HSEsol run on KHgP (P-6m2) finished: density = 5.49 g/cm³, energy above competing phases = 15 meV/atom
DFT (r2SCAN) run on Ba2CaUO6 (R-3) finished: density = 6.58 g/cm³, energy above competing phases = -50 meV/atom, cohesive energy = 6.26 eV/atom
DFT-PBE run on Ti3TaC2N2 (R-3m) finished: density = 7.69 g/cm³, energy above competing phases = 11 meV/atom, cohesive energy = 7.52 eV/atom, states at Fermi level = 0.37 per eV per atom
r2SCAN+U run on Sr2CoRuO6 (C2/m) finished: volume = 12.0 Å³/atom
hybrid DFT (HSE06) run on TlYbF3 (Pm-3m) finished: density = 7.52 g/cm³, energy above competing phases = 240 meV/atom
DFT (r2SCAN) run on ZrMn4ZnGa2 (I4_1/amd) finished: density = 7.11 g/cm³, cohesive energy = 3.41 eV/atom, states at Fermi level = 0.58 per eV per atom
hybrid DFT (HSE06) run on NaCd3SeI5 (Cm) finished: volume = 43.5 Å³/atom
DFT (r2SCAN) run on Cs2Be2(SO4)3 (P1) finished: magnetic moment = 0.00 μB/atom